[r²SCAN+rVV10] α-cristobalite SiO2(101) with 4.9 single silanols per nm², band of the Si-O stretch of O bonded to La and Si (the higher in wavenumber of 2 such; one mode per cell) at the reacting site before the step La-O-H* + HfCl4 → La-O-HfCl3* + HCl (earlier: LaCp3 binds at O-H and loses Cp as CpH, then H2O replaces the grafted group's Cp with OH, releasing CpH (twice)), 1.6 nm² cell (remark: such values missed their lab check in r2SCAN+rVV10; other bonds also changed, which the equation doesn't show): harmonic normal-mode frequency = 1084 cm⁻¹, harmonic vibrational frequency upon H-to-D isotopic substitution = 1082 cm⁻¹